DFT results

At the r²SCAN level, Al_Mo⁰ in cubic MoAl₁₂ [Im3̄] (52-atom cell, Mo-rich) shows a defect formation enthalpy ΔHf of 2.37 eV.
According to optPBE-vdW, v_Au⁰ in orthorhombic BaGdAuSe₃ [Cmcm] (36-atom cell, from the pure elements) (remark: doubtful: it includes the strain energy of another functional's geometry) has a defect formation enthalpy ΔHf of 0.22 eV.